First-principles data

Formula	Space group	System	Theory	Result	measured
BaNi$_{2}$(AsO$_{4}$)$_{2}$	R-3	-	r2SCAN+U	mass density 5.26 g/cm³; decomposition energy (negative if stable) -30 meV atom⁻¹	-
ScRhIn	P-62m	-	r2SCAN+rVV10	mass density 7.92 g/cm³; decomposition energy (negative if stable) 70 meV atom⁻¹; crystal binding energy relative to isolated atoms 4.99 eV/atom; D(E$_{F}$) 0.63 per eV per atom	-
Ca$_{2}$Zn$_{5}$Ge$_{3}$	Ibam	-	r2SCAN+rVV10	mass density 5.65 g/cm³; decomposition energy (negative if stable) 5 meV atom⁻¹; crystal binding energy relative to isolated atoms 2.90 eV/atom; D(E$_{F}$) 0.15 per eV per atom	-
NiPtSi$_{2}$	P2$_{1}$/m	-	r2SCAN	mass density 9.51 g/cm³; decomposition energy (negative if stable) -7 meV atom⁻¹; crystal binding energy relative to isolated atoms 5.51 eV/atom; D(E$_{F}$) 0.34 per eV per atom	-
MnSnTeO6	P321	-	r2SCAN	mass density 6.12 g/cm³; decomposition energy (negative if stable) 72 meV atom⁻¹; crystal binding energy relative to isolated atoms 4.45 eV/atom	-
TmBiTe$_{3}$	R3m	-	r2SCAN+D4	mass density 7.38 g/cm³; decomposition energy (negative if stable) 25 meV atom⁻¹	-
Ti2O3	C2/c	-	r2SCAN+U	mass density 4.40 g/cm³	Ti2O3 (corundum, R-3c): density = 4.574 g/cm³ (298 K, X-ray diffraction)
Sm2MnRhO6	P21/c	-	HSE06	mass density 7.92 g/cm³; decomposition energy (negative if stable) 16 meV atom⁻¹	-
MgZn$_{7}$O$_{8}$	Cm	-	HSE06	mass density 5.31 g/cm³; decomposition energy (negative if stable) 9 meV atom⁻¹	-
AgZn$_{3}$GaS$_{5}$	P1	-	r2SCAN	mass density 4.36 g/cm³; decomposition energy (negative if stable) 13 meV atom⁻¹; crystal binding energy relative to isolated atoms 3.30 eV/atom	-
tetragonal Na3SbS4	P-421c	-	r2SCAN+rVV10	mass density 2.92 g/cm³; decomposition energy (negative if stable) -20 meV atom⁻¹; crystal binding energy relative to isolated atoms 3.26 eV/atom	-
TbZnPO	R-3m	-	HSE06+D3	mass density 7.04 g/cm³; decomposition energy (negative if stable) -72 meV atom⁻¹	-
NbP	Fm-3m	NM calculation	r2SCAN	mass density 6.33 g/cm³; crystal binding energy relative to isolated atoms 5.61 eV/atom; D(E$_{F}$) 0.697 per eV per atom	NbP (β, I41md): density = 6.54 g/cm³ (X-ray)
VMn$_{2}$NiP$_{2}$	Pmc2$_{1}$	-	r2SCAN	mass density 6.37 g/cm³; decomposition energy (negative if stable) 16 meV atom⁻¹; crystal binding energy relative to isolated atoms 4.44 eV/atom; D(E$_{F}$) 0.14 per eV per atom	-
CaTeF$_{6}$	Fm-3m	-	r2SCAN+rVV10	mass density 2.91 g/cm³; decomposition energy (negative if stable) 135 meV atom⁻¹; crystal binding energy relative to isolated atoms 4.15 eV/atom	-
NbSe5	Cmcm	-	r2SCAN+rVV10	mass density 5.42 g/cm³; decomposition energy (negative if stable) 61 meV atom⁻¹; crystal binding energy relative to isolated atoms 3.86 eV/atom; D(E$_{F}$) 0.24 per eV per atom	-
TaS	P-6m2	-	r2SCAN	mass density 11.53 g/cm³; decomposition energy (negative if stable) 247 meV atom⁻¹; crystal binding energy relative to isolated atoms 6.26 eV/atom; D(E$_{F}$) 0.58 per eV per atom	TaS (phase not stated): density = 9.2 g/cm³
BiSc7In8Se16	C2/m	-	r2SCAN	mass density 5.39 g/cm³; decomposition energy (negative if stable) 79 meV atom⁻¹; crystal binding energy relative to isolated atoms 4.05 eV/atom	-
Hg$_{8}$Cd$_{7}$TiO$_{16}$	C2/m	-	HSE06	mass density 8.69 g/cm³; decomposition energy (negative if stable) 58 meV atom⁻¹	-
MnFe$_{8}$	R-3	-	r2SCAN	mass density 7.65 g/cm³; decomposition energy (negative if stable) 52 meV atom⁻¹; crystal binding energy relative to isolated atoms 4.45 eV/atom; D(E$_{F}$) 0.83 per eV per atom	-
CdIn$_{4}$Sb$_{4}$Se	Cm	-	r2SCAN+rVV10	mass density 5.65 g/cm³; decomposition energy (negative if stable) 24 meV atom⁻¹; crystal binding energy relative to isolated atoms 2.86 eV/atom	-
HgIn$_{2}$Te$_{4}$	I-42m	-	r2SCAN+rVV10	mass density 6.36 g/cm³; decomposition energy (negative if stable) -16 meV atom⁻¹; crystal binding energy relative to isolated atoms 2.65 eV/atom	HgIn2Te4 (defect chalcopyrite, I-4): density = 6.34 g/cm³ (298 K)
Hf$_{5}$TaC$_{4}$	C2/m	-	r2SCAN	mass density 12.90 g/cm³; decomposition energy (negative if stable) 102 meV atom⁻¹; crystal binding energy relative to isolated atoms 7.84 eV/atom; D(E$_{F}$) 0.50 per eV per atom	-
Sr$_{24}$Hf$_{5}$WO$_{36}$	P-3	-	r2SCAN0	mass density 6.14 g/cm³; decomposition energy (negative if stable) 80 meV atom⁻¹	-